DFT results

| compound | space group | case | method | remark | result |
|---|---|---|---|---|---|
| antiperovskite Co₃InN | - | - | PBEsol | - | formation energy -0.16 eV per atom |
| cesium hafnium tin iodide (Cs₄HfSnI₁₂) | R3̄m | - | HSE06@PBE | - | calculated smallest direct gap 1.342 eV |
| ZnGeN2 | R-3m | - | PET-OMat-S (machine-learned potential) | - | bulk modulus 193 GPa |
| octalithium stannate | R3̄ | biaxial ε_∥ = +2%, (101̄0) plane | PBEsol | doubtful | hole mass (harmonic mean over directions) 1.775 m_e |
| Ba₂SrPbHf₄O₁₂ | I4/mmm | - | PET-OMat-S (machine-learned potential) | - | volume 14.5 Å³ per atom |
| Pt-Zn-Ga compound Pt₃Zn₃Ga₂ | Pmm2 | - | PET-OMAD-S (machine-learned potential) | - | lowest optical phonon at the zone centre (negative if imaginary) 45.58 cm⁻¹ |
| Ba₄SbNbS₈ | C2/m | uniaxially strained by +2.4% along [010], zero transverse strain | PBE | - | density of states within about 0.4 eV of the Fermi level 0.180 states/eV per atom; uniaxial stress, positive in tension 1.878 GPa |
| In3GaAl2P6 | P3m1 | +3.38% shear strain between [11-20] and [0001] | LDA | - | hole mass (harmonic mean over directions) 0.282 m_e; energy relative to the unstrained cell 2.835 meV/atom; shear stress 1.201 GPa |